Calculated properties

| crystal | space group | method | remark | top zone-centre optical mode [1/cm] |
|---|---|---|---|---|
| manganese silicide (Mn₃Si₄) | I4/mmm | DFT-HSE06 | without LO-TO splitting | 526 |
| magnesium tantalum nitride (Mg₃TaN₃) | Cmcm | DFT-r2SCAN | without LO-TO splitting | 860 |